Calculated properties

We ran PBEsol on r2SCAN+rVV10 geometries on a free-standing (111) slab of polar orthorhombic (Pca21) HfO2 with 6 cation layers (polar axis c, with 1 × (OH⁻ added on the positive face and H⁺ added on the negative face), doped with 1 La for Hf and 1 interstitial H per 45 Å² cell, dopants in the outermost cation layer at the polarization's positive face) (remark: not checked against measurements; includes a lasting rearrangement of the host) and found that its E_sol (from H2O and hexagonal La2O3, releasing m-HfO2) is -2.157 eV per La.
When an m-Hf0.5Zr0.5O2 (001) slab in vacuum (P21/c, 6 cation layers) (Hf and Zr in alternate planes, 2×1 cell, bare, doped with 1 La for Hf and 1 F for O per 53 Å² cell, dopants in the outermost cation layer at the face with the lower vacuum level before doping) is calculated with one-shot HSE06 on r2SCAN+rVV10 orbitals and geometries (remark: not checked against measurements), the E_sol(La), hexagonal La2O3 and HF consumed, monoclinic HfO2 and H2O released is -2.757 eV per La.